[Meep, on r2SCAN] SrB6 (space group Pm-3m): WGP extinction ratio at 365 nm = 16.3 dB, transmittance of the wire-grid polariser at a wavelength of 365 nm = 74 %
[Meep, on r2SCAN] Ti3SiC2 (space group P63/mmc): WGP extinction ratio at 365 nm = 30.8 dB, transmittance of the wire-grid polariser at a wavelength of 365 nm = 65 %
[Meep, on r2SCAN+U with the gap of HSE06] quadruple perovskite SrCu3Sn4O12: WGP extinction ratio at 365 nm = 0.1 dB, transmittance of the wire-grid polariser at a wavelength of 365 nm = 96 %
[Meep, on r2SCAN] CsBaBi2 (space group #47): WGP extinction ratio at 365 nm = 20.0 dB, transmittance of the wire-grid polariser at a wavelength of 365 nm = 67 %